Calculated properties

LDA predicts that In2GaSb3 [C2/m] has a DOS near E_F (about ±0.4 eV) of 0.384 states/eV per atom.

r²SCAN+rVV10 gives a Ni substitutional on Si in ThSiSe [I4/mmm] (1 in every 10 substituted) (remark: doubtful) an energy of substitution of 0.93 eV.

PET-OMAD-S (machine-learned potential) predicts that a Ga substitutional on Al in Heusler ScAu2Al (1 in every 8 substituted) has an energy of substitution of 0.29 eV.

PBEsol gives Sc8P4Se3S [Fmm2] a calculated band gap E_g of 0.00 eV.

N12-SX predicts that a neutral P-on-Sb antisite in InGa3P2Sb2 [P-4m2] (32-atom simulation cell) has a calculated widest band gap in the vicinity of the Fermi level of 0.851 eV and a calculated E_gap (HOMO-LUMO) of 0.851 eV.

PBEsol gives the (110) surface of Ti8Ta [I4/mmm] (6.1 Å film) a DOS near E_F (about ±0.2 eV) of 2.036 states/eV per atom.

SevenNet-0 (machine-learned potential) gives Sc3NiGa3Ge2 [P-62m] a min. optical phonon freq. at Γ (imag. as negative) of 78.30 cm-1.

PBEsol predicts that InAl5P2BiAs3 [P1] has a mass per unit volume of 4.278 g/cm3, a mean nearest-neighbor separation of 2.448 Å, an a-axis lattice constant of 8.177 Å, a lattice constant b of 9.129 Å, a lattice parameter c of 9.139 Å and an average nearest-neighbor distance around Bi (CN = 4) of 2.680 Å.

r²SCAN predicts that Ba2YOsO6 [Fm-3m] (remark: not the ground state) has a net magnetic moment μ of 0.30 μB/atom.

HISS gives Y2AuZn3Ga4 [C222] a DOS near E_F (about ±0.4 eV) of 0.266 states/eV per atom.

r²SCAN predicts that a P substitutional on Te in WC-type ZrTe (1 in every 18 substituted) has an energy of substitution of -0.49 eV.

rev-vdW-DF2 gives HfGeTe [P4/nmm] (remark: doubtful: it includes the strain energy of another functional's geometry) a formation enthalpy of -0.65 eV atom⁻¹.

SCAN gives V4Pt5Pd [P4/mmm] a DOS near E_F (about ±0.4 eV) of 0.710 states/eV per atom.

r²SCAN gives lithium niobate-type MgTiO3(11-20) surface (film thickness 7.6 Å) a calculated band gap E_g of 3.45 eV. Experiment gives bulk MgTiO3 (R-3) a band gap of 3.7 eV (298 K).

HSE06 predicts that a neutral Fe vacancy defect in UFe3B2 [P6/mmm] (36-atom simulation cell) has a DOS near E_F (about ±0.4 eV) of 0.242 states/eV per atom.

PET-MAD-S 1.6 (machine-learned potential) gives Mg6Sb2N [Fm-3m] a formation enthalpy of -0.49 eV atom⁻¹.

r²SCAN predicts that a neutral Al interstitial in Y2Cu3Zn4Al [P-4m2] (40-atom cell) has a largest atomic shift in the host crystal of 2.240 Å.

PBEsol gives neutral H at an interstitial site in MnF2 [Pbcn] (24-atom simulation cell) a net magnetic moment of the simulation cell (spin only) of 1 μB and a max. atomic spin moment m_s of 4.290 μB.

SCAN predicts that neutral H at an interstitial site in Y8Sn5Bi [I-4] (28-atom cell, chemical potentials of the pure elements) (remark: doubtful: it includes the strain energy of another functional's geometry) has a ΔE_f of -0.40 eV.

rVV10 predicts that Cl substituting for Se in Zr3Se2Te4 [P-3m1] (1 in 8) has an energy of substitution of -0.60 eV.

PBEsol+DMFT predicts that CoPt2Ni [Pmm2] has a largest lasting magnetic moment of any d shell in the paramagnetic regime of 1.461 μB, a maximum instantaneous local moment of a d shell of 1.868 μB and a quasiparticle mass enhancement of 2.633.

PBEsol gives InGaSSe [P2/m] a cell volume per atom of 23.4 Å3/atom.

SevenNet-0 (machine-learned potential) predicts that a neutral Gd vacancy in CsGdS2 [P63/mmc] (32-atom cell, from the pure elements) has a ΔE_f of 8.29 eV.

HSE06 gives YAg2Al(110) surface [Fm-3m] (film thickness 9.5 Å) a DOS near E_F (about ±0.2 eV) of 0.445 states/eV per atom.

MACE-MPA-0 (machine-learned potential) predicts that V7Si [I4/mmm] has a cell volume per atom of 13.1 Å3/atom.

r²SCAN gives Cu2PbTe3 [Cm] a DOS near E_F (about ±0.4 eV) of 0.514 states/eV per atom.

HSE06 gives Ti3V(001) surface [Cmcm] (film thickness 8.5 Å) a DOS near E_F (about ±0.2 eV) of 1.072 states/eV per atom.

HSE06+D3(BJ) predicts that a two-dimensional structure of Te2Se [P6_3mc] (2-layer stack) has a calculated band gap E_g of 0.72 eV.

HSE06 gives Ga4NbVP2O16 [I-4] a mass per unit volume of 2.825 g/cm3, a mean nearest-neighbor separation of 1.667 Å, an a-axis lattice constant of 7.433 Å, a lattice parameter c of 15.76 Å, an average nearest-neighbor distance around V (CN = 4) of 1.691 Å and an average nearest-neighbor distance around Nb (CN = 4) of 1.822 Å.

r²SCAN+SOC gives the (001) surface of Au4Si [C2221] (11.7 Å film) (remark: doubtful: it includes the strain energy of another functional's geometry) a surface formation energy of 0.95 J/m².

r²SCANh gives a Sr substitutional on Ca in CaO2 [C2/c] (1 in every 18 substituted) a calculated widest band gap in the vicinity of the Fermi level of 4.777 eV and a calculated E_gap (HOMO-LUMO) of 4.777 eV.

PBEsol predicts that BaO6Br2(010) surface [C2/c] (film thickness 8.1 Å) has a conduction band minimum below the vacuum level of 2.84 eV.